monoclinic HfO2, defect pair of S replacing O and Ta replacing Hf by HSE (remark: a level of S_O–Ta_Hf may be missing) -> pairing energy (positive = bound) for S_O^{+2} + Ta_Hf^{+1} -> (S_O–Ta_Hf)^{+3} -0.43 eV, pairing energy (positive = bound) for S_O^{0} + Ta_Hf^{+1} -> (S_O–Ta_Hf)^{+1} 0.13 eV, pairing energy (positive = bound) for S_O^{0} + Ta_Hf^{0} -> (S_O–Ta_Hf)^{0} 0.38 eV, pairing energy (positive = bound) for S_O^{0} + Ta_Hf^{-1} -> (S_O–Ta_Hf)^{-1} 0.67 eV